Simulation summary

DD-PBE0 on HSE06 geometries gives the B(Ga)–Fe(Ga) center in hexagonal gallium mononitride (charge -1, spin 2, about C1 symmetry, nucleus: Ga with 4 N at 1.91 to 1.97 Å, 3.19 Å from the atom with the most spin) a ⁶⁹Ga nuclear quadrupole coupling eQV_zz/h of -11.6 MHz and a Voronoi atomic spin population ρ of 0.008 electrons.
LAK on r2SCAN geometries predicts that a Zn atom (bonded to 3 O; to 4 O without the defect; 3.40 Å from the defect) at an O vacancy (charge +2; the missing O was bonded to 2 In, 1 Ga and 1 Zn; nearest metals In at 1.9 Å, Ga at 2.0 Å, In at 2.6 Å, In at 2.9 Å and Zn at 3.2 Å) in amorphous indium gallium zinc oxide with an atomic ratio of In:Ga:Zn = 3:1:2 (remark: such values missed their lab check; a learned potential made the glass; includes a lasting rearrangement of the glass) has a QCC C_Q for Zn-67 of 47.1 MHz.
HSE06 at r2SCAN's lattice predicts that N on O's site next to Sc on Hf's site in HfZrO4 (Pc) (polar orthorhombic phase, Hf and Zr in alternate (001) planes, charge +1, at a 3-fold site of O, C1 symmetry) has a N–O bond length at the defect of 1.379 Å.
PBEsol ΔSCF on r2SCAN+rVV10 geometries gives a C atom (in C5H8O2; bonded to O and 2 C, and to C of the surface) of reacted acetylacetone (enol) (turned into C6H11O2 (with CH3 from the slab, on Si)) on amorphous SiO2 with 2.1 OSiMe3 and 2.1 OH per nm² (coverage 0.69 per nm²) (remark: its lab check passed, but had no case like this; one small patch, and a learned potential made the glass; the surface is metastable, as it has a lower form; other products may be lower) an EB(C 1s) (adsorbate-free surface E_vac = 0, calibrated to one experimental line) of 291.50 eV.
DFT-HSE06 gives interstitial O near the interface of Al2O3 on cation-terminated In0.5Ga0.5As(001) (6.0 Å into the In0.5Ga0.5As from interface 2, the lower cation-terminated (001) face of In0.5Ga0.5As against Al2O3, bonded to 1 As + 1 Ga + 1 In at charge +2, bonded to 2 Ga + 2 In at charge -2) (remark: one site in one model; one charge is only metastable; its depth differs with its charge; this method missed its lab check) a (+1/0) charge transition level above the VBM of In0.5Ga0.5As of -0.14 eV, an E_CBM(In0.5Ga0.5As) − ε(+1/0) of 0.66 eV, an E(+1/0) − EV, with EV of amorphous Al2O3 of 1.75 eV, an EC − Et (+1/0, a-Al2O3) of 3.69 eV, a (0/-2) charge transition level above the VBM of In0.5Ga0.5As of 1.08 eV and an E_CBM(In0.5Ga0.5As) − ε(0/-2) of -0.56 eV.
DFT-PBEsol predicts that TiO2 in the rutile structure with Ti partially replaced by Ga and Mo (2 and 1, respectively, in 16 formula units) (lowest in energy of the arrangements tried, relaxed to σij = 0, Cm space group, indexed on the ideal rutile cell with a ≤ b) (remark: the same calculation in r2SCAN+rVV10 missed its lab check; functionals disagree on whether it's polar; the cell is polar, so this may be a frozen ferroelectric's response; undoped rutile TiO2 comes out much too soft) has a soft-mode frequency (E ∥ a) of 48 cm^-1, a soft-mode frequency along the b axis of 48 cm^-1, an ω_soft (E ∥ c) of 58 cm^-1, a soft-mode fraction of the ionic dielectric constant along a of 0.38, a fraction of the b-axis ionic permittivity due to the soft mode of 0.38 and a ratio of the soft-mode dielectric strength to the ionic permittivity along c of 0.45.
DFT-r2SCAN predicts that S on O's site next to Ti on Hf's site in monoclinic HfO2 (P21/c) (charge +4, at a 3-fold site of O, C1 symmetry, local vibrational mode: the highest of 2, mainly a stretch of O-S) (remark: its lab check passed, but had no case like this) has a harmonic vibrational frequency of 931 cm^-1, a harmonic LVM frequency with the defect's S as S-34 instead of S-32 of 923 cm^-1 and a harmonic wavenumber after ¹⁶O → ¹⁸O isotopic substitution of one oxygen atom 1.56 Å from the defect's sulfur of 896 cm^-1.
TASK on r2SCAN+rVV10 geometries predicts that a short-circuited IrO2(100)/Hf0.5Zr0.5O2(001)/IrO2(100) capacitor with a polar Pca2_1 film and O-terminated electrodes (10 cation planes thick, ordered alloy, rutile IrO2 strained to fit the film, abrupt single-domain model, polarization counted from cubic fluorite) (remark: not checked against measurements; the film became distorted at an interface) has an out-of-plane electric field E_film (negative if opposed to the polarization P) of -9.7 MV/cm.
DFT-HSE06 predicts that a Si atom (bonded to 1 N at 1.76 Å and 3 Si at 2.35 to 2.47 Å; 1.3 Å from the defect's centre; 0.7 Å into the Si from the interface) at an O vacancy (charge 0; 0.5 Å into the amorphous Si2N2O from the interface) in a stack of Si2N2O on Si(001) (remark: one small model of the interface) has a silicon partial atomic charge (IAO scheme, ground state) of 0.38 e.
DFT-PBEsol predicts that diffusion of O along the Σ3 (111) symmetric tilt grain boundary with a [1-10] tilt axis in bcc Mo (remark: the same calculation in r2SCAN missed its lab check; the path in the bulk is nearly flat, and its top is unsure) has an activation energy in the easiest direction minus the bulk value of 1.57 eV and a Qgb − Qv + E_seg (minimum over directions, E_seg < 0 for segregation) of -1.00 eV.
rev-vdW-DF2 gives SiH2I on the Si-terminated CoSi2(111) surface with a precoverage of 4.0 Cp per nm² (in-plane cell area 1.49 nm²) (remark: the layer has a lower arrangement that the search missed) a shortest interfacial Si–Co bond, adsorbate Si to surface Co of 2.30 Å, a shortest silicon-silicon bond from adsorbate to surface of 2.65 Å, a longest intra-adsorbate Si-H bond length of 1.50 Å and an internal Si-I bond length of the adsorbate of 2.63 Å.
HISS gives a Si dangling bond (backed by three Si, a centre of the Pb family) with added H near the interface of SiO2 layer on Si(001) (model no. 2) (in the silicon, 1.3 Å away from interface 2) (remark: one site in one model; shallow levels aren't counted; a lower structure may be missing) a most stable charge state over the full Si bandgap of 0.00 e.
LAK on r2SCAN geometries predicts that InGaZnO4 (R3m) with Te on 11.1% of the In sites (1.4×10²¹ cm⁻³) (crystal with Ga and Zn in separate layers, periodic array of neutral dopants, at the undoped r2SCAN lattice, site symmetry m, no spin-orbit coupling) (remark: not checked against measurements; another form is close in energy, and other methods may prefer it) has a Te p level centre in the conduction band, measured from the valence-band maximum of 5.21 eV, a bottom of the Te p level in the conduction band (above the valence band edge) of 4.32 eV, an upper bound of the Te p resonance in the conduction band above the VBM of 5.89 eV, an occupation of the Te p-like state in the conduction band of 0.0 % and a share on Te of the Te p level in the conduction band of 32 %.
transition-state theory on ωB97M-V//r2SCAN+rVV10 gives the reaction O-H* + Si2Cl6 → O-Si(SiCl3)Cl2* + HCl (first ligand exchange; SiCl3 = trichlorosilyl) on hydroxylated rutile SnO2(110) at terminal and bridging OH coverages of 4.7 and 4.7 per nm² (A = 1.29 nm² per surface cell) (remark: r2SCAN+rVV10 missed its lab check on barriers; a barrierless path may exist; sensitive to the slab's thickness) a log k (base 10, s⁻¹) referenced to the adsorbed state, T = 300 °C of 8.9 and a log k (base 10, s⁻¹) referenced to the adsorbed state, T = 400 °C of 9.3.
PBEsol on HSE06 geometries predicts that the Rh(Ti) defect in rutile titanium(IV) oxide (charge 0, spin 1/2, about C2h symmetry, nucleus: O with 3 Ti at 1.94 to 1.98 Å, 4.08 Å from the atom with the most spin, mean of 4 alike, the lower in isotropic coupling's size of 2 such) has an isotropic hyperfine parameter a for ¹⁷O of -0.39 MHz, an anisotropic part b of the ¹⁷O hyperfine interaction (A∥ = a_iso + 2b) of -0.80 MHz, a nuclear quadrupole coupling constant of ¹⁷O of 1.02 MHz and a Voronoi atomic spin population ρ of 0.004 electrons.
RPBE on r2SCAN geometries predicts that osmium diffusion by exchange with a vacancy in cubic trinickel silicide (Ni3Si) (Pm-3m, #221) (substitutional on the Ni site, paired with V_Ni) (remark: not checked against measurements) has a solute–vacancy binding energy (positive = attractive) of 0.19 eV.
r2SCAN+rVV10 predicts that an N atom (in C6H18N3Sn; bonded to 2 C and Sn) of the adsorbed product of the step Sn(NMe2)4 → Sn(NMe2)3* + NMe2* on ZnO(10-10) (wurtzite, clean surface) (coverage = 0.75/nm2) (remark: the product may have lower forms) has a shortest N-C bond distance of 1.44 Å, a distance from N to its farthest bonded C neighbor of 1.45 Å, a bond distance R(N–Sn) of 2.05 Å and a vertical distance above the highest heavy atom of the adsorbate-free surface of 3.2 Å.
HISS gives O interstitial in amorphous In2O3 (site hosting a peroxo group at defect charge 0, one O bound to two In (2.21, 2.42 Å) and the other to three In (2.25, 2.32, 2.56 Å)) (remark: a learned potential made the glass; not checked against measurements, and a related check on crystals missed; a single hole may be bound too weakly; one site in one model) a trap depth Ec − Et (0/-) of 1.15 eV, a trap depth Ec − Et (-/2-) of 1.48 eV, a trap level Et − Ev (0/-) of 1.68 eV and a trap level Et − Ev (-/2-) of 1.35 eV.
CCSD(T)//ωB97X-D3(BJ) gives gaseous Sb(tBu)Cl2 (name: (tert-butyl)dichloroantimony) (remark: not checked against measurements) an IE_v of 9.08 eV, an adiabatic ionization energy (AIE) of 8.58 eV, an EA_adiab of 1.42 eV and an E(neutral) − E(anion) at the anion's equilibrium geometry of 2.95 eV.
DFT-HSE06 gives the Pd(Ga) defect in CuAu-type In0.5Ga0.5As (spin-polarized, total moment 1 μB at charge state 0 and 0 μB at charge state -1) (remark: such values missed their lab check) a full width at half maximum of the emission band at 0 K for electron capture at charge 0 of 0.08 eV and an emission linewidth at 0 K for hole capture by the -1 charge state of 0.09 eV.
DFT-r2SCAN predicts that interstitial O at the B core of the 90° Shockley partial in cubic boron monoarsenide (BAs) (F-43m, #216) (Burgers vector 1/6⟨112⟩, line along ⟨110⟩, glide plane (111), core structure: glide set, with the double-period reconstruction, one defect per 13.5 Å of line) (remark: this method missed its lab check in Si) has an Eb to the dislocation (Eb > 0 attractive), EF − E_VBM = 0.11 eV of 2.34 eV and an Eb to the dislocation (Eb > 0 attractive), EF − E_VBM = 0.54 eV of 2.34 eV.
r2SCAN+rVV10 gives a shorted capacitor of polar (Pca21) ZrO2 (001) between W(110) electrodes (8 cation planes thick, bcc W strained to fit the film, abrupt single-domain model, polarization counted from cubic fluorite, with 1 O removed for each outermost cation at its top interface) (remark: not checked against measurements) a difference in average electron barrier height of the two interfaces (polarization up minus down) of -0.67 eV, an energy per unit area for upward polarization relative to downward of 0.43 J m⁻² and a top-electrode voltage needed to cancel the built-in energy bias between the two polarities, to first order of -0.42 V.
rev-vdW-DF2 gives the surface reaction CH3CH2OH* → CH3CHOH* + H* on the (111) face of iridium at an initial methylcyclopentadienyl (MeCp) coverage of 1.9 nm⁻² (in-plane cell area 1.61 nm²) (remark: this method missed its lab check on clean surfaces' barriers) a forward barrier Ea,fwd, referenced to the adsorbed reactant of 0.64 eV and an Ea of the reverse step, with the products adsorbed apart as the reference of 0.82 eV.
transition-state theory on HSE06-D3(BJ)//r2SCAN+rVV10 predicts that the reaction SiH3* → SiH2* + H* (further dissociation; following SiH3(NiPr2) → SiH3* + NiPr2*; the grafted Si is bonded to one O of the surface) on clean α-Al2O3(0001) surface (A = 1.37 nm² per surface cell) (remark: not checked against measurements) has a log10 of the rate constant in s⁻¹ at 100 °C of 8.1, a log10 of the rate constant in s⁻¹ at 200 °C of 8.9, a log10 of the rate constant in s⁻¹ at 300 °C of 9.5 and a log10 of the rate constant in s⁻¹ at 400 °C of 9.8.
r2SCAN+rVV10 gives a short-circuited metal-insulator-metal stack (metal: Pt(111), insulator: wurtzite Al0.67Sc0.33N(0001)) (8 cation planes thick, ordered alloy with zigzag chains of the rarer cation, fcc Pt strained to fit the film, abrupt single-domain model, with Hf in place of all the outermost cations at its top interface, polarized toward the top interface, planes counted from the interface that the polarization points away from) (remark: not checked against measurements) a layer-averaged cation Bader charge (cation layer 7) of 2.24 e and a layer-averaged cation Bader charge (cation layer 8) of 2.09 e.
DFT-r2SCAN predicts that an Sb atom dissolved interstitially in amorphous AlN (charge state +1, averaged over the lowest-energy site in each cell) (remark: a learned potential made the glass) has a Bader charge on the Sb atom of 0.30 e and a spin moment of the whole cell (N↑ − N↓) of 0.0 μB.
PBEsol on rescaled r2SCAN geometries predicts that a free-standing 0.71 nm thick (111) film of cubic gold (Au) (Fm-3m, #225) (3 atomic layers thick, top surface covered by an ordered hydrogen overlayer at 6.8 atoms nm⁻², T = 300 K, current ∥ [1-21]) (remark: not checked against measurements) has a ballistic conductance per unit width of 6.84 G₀/nm, a ballistic electrical conductance divided by cross-section area of 0.750 ×10¹⁵ S/m², a per-area ballistic conductance ratio (G/A)/(G/A)_bulk of 0.849, a σ/σ_bulk (same constant τ) of 0.609 and a fraction of the adsorbate-free film's ballistic conductance along the same lattice direction of 0.816.
ωB97M-V/C-PCM//B3LYP-D4 gives the aqueous oxidation of the Si-Si bond of Si(AsH2)(SiH3)(OH)-SiH3 (a cluster model of silicon with arsenic) by H2O2 (3 additional explicit water molecules, 1 M etchant, stepwise oxidation) (remark: this method missed its lab check; in ωB97M-V/SMD it lies below a neighboring minimum, so is no barrier from that side) a Gibbs energy ΔG of transition state 2 (transfer of hydrogen) relative to the infinitely separated reactants at 25 °C of 83.4 kJ mol⁻¹.
DD-r2SCAN predicts that Si on Hf's site in HfSiO4 (I41/amd) (net spin 1 μB at charge -1 and 0 μB at charge -2) (remark: such values missed their lab check) has an emission linewidth at 0 K for hole capture by the -2 charge state of 0.70 eV.
DFT-r2SCAN gives θ-CuAl2(001) (Al-terminated)/α-quartz SiO2(0001) (O-terminated) CSL interface with Ni in place of Cu (energetically preferred site, 1.08 nm² of interface per solute atom, 3:5 surface cells matched at 15°, mismatch strain of 3.5% and -0.4% taken up by SiO2) (remark: an idealized interface, with no sites tried inside the SiO2; the partner has distorted) a nearest Al neighbour distance from the Ni solute of 2.36 Å, a nearest Cu neighbour distance from the Ni solute of 2.45 Å, a nearest O neighbour distance from the Ni solute of 3.17 Å and a Voronoi polyhedral volume of the Ni solute atom of 11.8 Å³.
HSE06 (relaxed in HSE06) predicts that an O vacancy in amorphous InGaZnO4 of low density (5.24 g/cm³) (168-atom sample no. 3) (remark: a learned potential made the glass; not checked against measurements; the RPA puts such levels lower in energy; corrected for the glass's own relaxation) has an energy of the conduction band minimum relative to the (+2/0) transition level, between each charge state's most favourable site of -0.02 eV.
r2SCAN+rVV10 gives polar orthorhombic (Pca21) HfO2 with Ca on 6.25% of the cation sites and Ta on 12.5% of the cation sites (stress-free, one quasi-random Hf26Ta4Ca2O64 cell) (remark: not checked against measurements; the atoms moved further after the cell was relaxed, which leaves some stress) a lattice parameter a of 5.232 Å, a cell length b of 5.014 Å and a c lattice parameter of 5.061 Å.